Simulation summary

Crystal	Symmetry	System	Theory	Remark	Photon energy at which absorption reaches 1 per μm [eV]
LiAsSe2	Cc	gap: own, wavelength: 2000, thickness: 500	r2SCAN with independent particles and r2SCAN's gap, where absorption reaches 1 per μm	by direct transitions alone, 0.14 eV above the indirect gap	1.05
rhombohedral B<sub>3</sub>AsSe<sub>6</sub>	#148	-	r2SCAN with independent particles and HSE06's gap, where absorption reaches 1 per μm	by direct transitions alone, 0.15 eV above the indirect gap	3.44
fluorite CdF<sub>2</sub>	-	-	r2SCAN+rVV10 with independent particles and HSE06's gap, where absorption reaches 1 per μm	by direct transitions alone, 0.78 eV above the indirect gap	6.04
tetragonal RaBeCl<sub>4</sub>	#88	gap: HSE06, wavelength: 589, thickness: 500	r2SCAN+rVV10 with independent particles and HSE06's gap, where absorption reaches 1 per μm	by direct transitions alone, 0.14 eV above the indirect gap	6.98